{"compound": "ordered TiPtGe0.6Si0.4", "space_group": "R3m", "method": "r2SCAN", "ΔEf [eV/atom]": -1.01}
{"compound": "YPtAg2", "space_group": "I4/mmm", "method": "r2SCAN+SOC", "ΔEf [eV/atom]": -0.58}
{"compound": "Hf2ZrAlN", "space_group": "Cmc21", "method": "r2SCAN", "ΔEf [eV/atom]": -1.07}
{"compound": "potassium rubidium titanium chloride KRb2TiCl6", "space_group": "R-3", "method": "HSE06", "ΔEf [eV/atom]": -2.05}
{"compound": "intermetallic Y2Pd2Au", "space_group": "P4/mbm", "method": "PBEsol", "ΔEf [eV/atom]": -0.87}
{"compound": "KAlSeS", "space_group": "C2", "method": "PET-OMat-S (machine-learned potential)", "ΔEf [eV/atom]": -1.22}
{"compound": "intermetallic MgHf2Ni4Al", "space_group": "P-3m1", "method": "HSE06", "remark": "doubtful: it includes the strain energy of another functional's geometry", "ΔEf [eV/atom]": -0.47}
{"compound": "intermetallic Au2In3", "space_group": "P63/mmc", "method": "r2SCAN", "ΔEf [eV/atom]": -0.30}
{"compound": "intermetallic Ti5Ni3", "space_group": "Im-3m", "method": "r2SCAN+rVV10", "ΔEf [eV/atom]": -0.19}
{"compound": "intermetallic PtNiAl2", "space_group": "Fm-3m", "method": "r2SCAN", "ΔEf [eV/atom]": -0.85}
{"compound": "cesium gold arsenide Cs2AuAs", "space_group": "Cmcm", "method": "r2SCAN+D3(BJ)", "remark": "doubtful: it includes the strain energy of another functional's geometry", "ΔEf [eV/atom]": -0.61}
{"compound": "hafnium dodecaboride", "space_group": "Fm-3m", "method": "r2SCAN", "ΔEf [eV/atom]": -0.19}
{"compound": "Mg6STe5", "space_group": "C2/m", "method": "PBEsol", "ΔEf [eV/atom]": -0.90}
{"compound": "platinum palladium telluride Pt2PdTe6", "space_group": "P-31m", "method": "TM", "remark": "doubtful: it includes the strain energy of another functional's geometry", "ΔEf [eV/atom]": -0.36}
{"compound": "intermetallic ScZr3Cu4", "space_group": "P4/mmm", "method": "PBEsol", "ΔEf [eV/atom]": -0.15}
{"compound": "cesium silver bromide CsAgBr2", "space_group": "P4/nmm", "method": "PBEsol", "ΔEf [eV/atom]": -1.18}
{"compound": "TiIr2", "space_group": "Pnma", "method": "LDA", "remark": "doubtful: it includes the strain energy of another functional's geometry", "ΔEf [eV/atom]": -0.76}
{"compound": "cesium actinium sulfide CsAcS2", "space_group": "R-3m", "method": "r2SCAN", "ΔEf [eV/atom]": -2.20}
{"compound": "RhPdZnAl", "space_group": "P4mm", "method": "BLYP", "remark": "doubtful: it includes the strain energy of another functional's geometry", "ΔEf [eV/atom]": -0.72}
{"compound": "intermetallic Y2RhGa3", "space_group": "P63/mmc", "method": "PET-OMAD-S (machine-learned potential)", "ΔEf [eV/atom]": -0.79}
{"compound": "AgHg3SbO6", "space_group": "R-3c", "method": "PBEsol", "ΔEf [eV/atom]": -0.69}
{"compound": "ordered Ga6Te0.5Se2.5S2", "space_group": "P2/m", "method": "vdW-DF2", "remark": "doubtful: it includes the strain energy of another functional's geometry", "ΔEf [eV/atom]": -0.26}
{"compound": "SrNbO3", "space_group": "Pnma", "method": "PBEsol", "ΔEf [eV/atom]": -2.93}
{"compound": "beryllium copper gallium selenide Be2CuGaSe4", "space_group": "I-42m", "method": "PET-OMAD-S (machine-learned potential)", "ΔEf [eV/atom]": -0.61}